Compound & Symmetry & Functional & Result \\
\hline
zinc-blende CdTe & - & GGA-PBE & highest zone-center phonon frequency of the computed cell 136.5 cm⁻¹ \\
TaCu$_3$Se$_3$S & R3m, #160 & GGA-PBE & highest zone-center phonon frequency of the computed cell 392.8 cm⁻¹; mixing enthalpy with respect to P-43m Cu$_3$TaS$_4$ and P-43m Cu$_3$TaSe$_4$ -2.251 meV atom⁻¹ \\
Sn$_2$GeS$_3$Se$_3$ & P31m, #157 & r2SCAN+D3(BJ)-ATM & highest zone-center phonon frequency of the computed cell 334.2 cm⁻¹; mixing enthalpy with respect to P3m1 GeSSe and P3m1 SnSSe 13.21 meV atom⁻¹ \\
GeCSi$_4$ & P-1, #2 & GFN1-xTB (tight binding) & highest zone-center phonon frequency of the computed cell 620.7 cm⁻¹ \\